DFT results

At the r2SCAN+U+rVV10 level, ZrSiO₃ (No. 148) shows a formation energy from the elements of -2.8 eV per atom.

At the r2SCAN+rVV10 level, CaBi₃O₆ (No. 148) shows a formation energy from the elements of -1.6 eV per atom.

According to r2SCANh, Zn₂TaN₃ (No. 36) has a formation energy from the elements of -0.7 eV per atom.

At the r²SCAN level, BiAl(BO₃)₂ (No. 148) shows a formation energy from the elements of -2.5 eV per atom.

At the r2SCAN+D4 level, TaWSe₄ (No. 187) shows a formation energy from the elements of -0.8 eV per atom.

According to r2SCANh, Ag₇CuCd₁₆Al₈S₃₂ (No. 121) has a formation energy from the elements of -0.9 eV per atom.

At the r2SCAN+rVV10 level, Lu₃Co₂Ga₃ (No. 63) shows a formation energy from the elements of -0.5 eV per atom.

According to r²SCAN, V₃SiC (No. 63) has a formation energy from the elements of -0.6 eV per atom.

At the r²SCAN level, MgPd72Si23 (P1) shows a formation energy from the elements of -0.6 eV per atom.

According to r²SCAN, CeCoGa (No. 12) has a formation energy from the elements of -0.5 eV per atom.

At the r²SCAN level, Mn₂Ag₃ (No. 83) shows a formation energy from the elements of 0.1 eV per atom.

According to HSE06, MgCdSi2As4 (I-4) has a formation energy from the elements of -0.3 eV per atom.

According to r²SCAN, ScZn₁₅Ge₁₆P₃₂ (No. 82) has a formation energy from the elements of -0.3 eV per atom.

At the r²SCAN level, NaZn₂O(BO₃) (No. 14) shows a formation energy from the elements of -2.0 eV per atom.

According to r²SCAN, Zr₂CuGe₄ (No. 63) has a formation energy from the elements of -0.6 eV per atom.

According to r²SCAN, Y₄PtCu₃ (No. 25) has a formation energy from the elements of -0.5 eV per atom.

At the r2SCAN+rVV10 level, InSiAs (Imm2) shows a formation energy from the elements of -0.1 eV per atom.

According to r²SCAN, BaMgO₂ (No. 63) has a formation energy from the elements of -2.8 eV per atom.

At the r²SCAN level, Fe₈Al₃ (No. 166) shows a formation energy from the elements of -0.2 eV per atom.

At the r2SCAN+U level, Sr₁₆Co₇GeTe₈O₄₈ (No. 2) shows a formation energy from the elements of -2.2 eV per atom.

According to r²SCAN, wurtzite AlN (P63mc) has a formation energy from the elements of -1.6 eV per atom. Experiment gives it a formation enthalpy of -318 kJ/mol, or -1.648 eV/atom (298.15 K).

At the rev-vdW-DF2 level, SnSi₁₅F₆₄ (No. 215) shows a formation energy from the elements of -3.1 eV per atom.

At the r²SCAN level, Rb2HgSiSe4 (I-42m) shows a formation energy from the elements of -0.9 eV per atom.

At the r2SCAN+rVV10 level, Sr₃Ca₂Bi₃ (No. 193) shows a formation energy from the elements of -1.1 eV per atom.